Calculated properties

| Compound | System | Theory | Remark | IIR per cell (E ⊥ surface) [km/mol] |
|---|---|---|---|---|
| otherwise uncovered (001) face of silicon in its 2×1 reconstruction | band of the Ge-H stretch of GeH bonded to three Si (one mode per cell) at the reacting site before the step Cl* + H* → HCl(g) (at neighbouring atoms of two dimers in one row (Si-Cl and Ge-H)), supercell cross-section 2.4 nm² | r2SCAN+rVV10 | not checked against measurements; this method's intensities are noisy on Si and Ge, and weak ones by twofold or more | 17 |
| α-cristobalite SiO2(101) with 4.9 single silanols per nm² | band of the scissor of SiH2 bonded to two O (one mode per cell) at the reacting site after the step O-SiH2I* + H2O → O-SiH2(OH)* + HI (earlier: SiH2I2 binds at O-H and loses I as HI), 1.6 nm² cell | r2SCAN+rVV10 | not checked against measurements; the product may have lower forms | 81 |